LuCu6O8 (Fm-3m) | DFT (PBEsol) | electronic density of states near the Fermi level (within about 0.4 eV) 0.450 states/eV per atom | arithmetic mean of the Voigt and Reuss shear moduli 39.77 GPa | E_VRH 109.4 GPa | second-order elastic constant C11 195.3 GPa | second-order elastic constant C12 121.8 GPa | second-order elastic constant C44 41.95 GPa
ZrV4W (F-43m), neutral V vacancy, 24-atom cell | optB86b-vdW | electronic density of states near the Fermi level (within about 0.4 eV) 1.221 states/eV per atom
Mn2Pt3Ni5 (P4/mmm), substitutional palladium on the nickel site (Pd(Ni)) (site 2 of 3), 20% Pd substitution | PBEsol+DMFT | max. long-lived d moment (PM state) 3.668 μ_B | maximum short-time (τ = 0) d-shell moment 3.800 μ_B
Sr4Pb4S4TeSe3 (R3m) | MACE-MPA-0 (machine-learned potential) | heat of formation -1.3 eV atom⁻¹
La3Rh2 (R-3), Hf substituting for La (4-fold site), 1 in 18 | DFT (r2SCAN) | electronic density of states near the Fermi level (within about 0.4 eV) 0.796 states/eV per atom
GaVO4 (C2/m), (001) surface, 18.6 Å film | DFT (r2SCAN) | calculated energy band gap 2.4 eV
Ga3BNAs3 (P1) | BEEF-vdW | electronic density of states near the Fermi level (within about 0.4 eV) 0.099 states/eV per atom
Fe2Ir (C2/m), (001)-oriented surface, 11.7 Å thick film | DFT (r2SCAN) | electron work function 4.8 eV
Pt5Cu7 (Cmmm) | MACE-MPA-0 (machine-learned potential) | volume 14 Å3/atom
La3Au2Ag3 (P-62m), neutral interstitial hydrogen (H(i)), relative to the pure elements, supercell of 24 atoms | DFT (PBEsol) | E_f -0.5 eV
Zr6PtSb2 (P31m), Bi substituting for Sb, 1 in 12 | hybrid DFT (HSE06) | electronic density of states near the Fermi level (within about 0.4 eV) 0.492 states/eV per atom
Mg3Ag2Ga9 (C2/m), (010)-oriented surface, 9.6 Å thick film | DFT (r2SCAN) (remark: doubtful) | electronic density of states near the Fermi level (within about 0.2 eV) 0.375 states/eV per atom
InGaAl8As4Sb6 (Pm) | DFT-LDA | volume 26 Å3/atom
Na5InO4 (Pmmn), (100)-oriented surface, 11.0 Å thick film | DFT (PBEsol) | CBM depth below vacuum 2.5 eV
Cd4Zn6TeS3Se6 (Pm) | PET-OMat-S (machine-learned potential) | heat of formation -0.6 eV atom⁻¹
SrZn3 (C2/m), (100)-oriented surface, 15.2 Å thick film | DFT (PBEsol) | surface energy 0.8 J/m^2
TaSi2C3 (Cmc21), (110)-oriented surface, 9.8 Å thick film | DFT (PBEsol) | surface energy 2.5 J/m^2
LaNb2O6 (C2/m), (110)-oriented surface, 11.0 Å thick film | DFT (r2SCAN) | electron work function 3.2 eV
HgP2 (Cm) | r2SCAN+SOC (remark: doubtful) | electron band mass 0.26 mₑ
Hg6SSe5 (Cm), neutral selenium vacancy (V(Se)) (site 4 of 5), relative to the pure elements, supercell of 24 atoms | DFT (PBEsol) | E_f 1.5 eV
HfFe4Pd (F-43m), neutral iron vacancy (V(Fe)), relative to the pure elements, supercell of 24 atoms | DFT (r2SCAN) | E_f 1.7 eV
Ti8Si4CdSb11 (Imm2) | hybrid DFT (HSE06) | electronic density of states near the Fermi level (within about 0.4 eV) 0.329 states/eV per atom
KAgSe (P4/nmm), Cd substituting for Ag, 1 in 8 | DFT (PBEsol) | ΔE_sub 0.3 eV
RhNiP (P4/nmm) | DFT (r2SCAN) | electronic density of states near the Fermi level (within about 0.4 eV) 0.182 states/eV per atom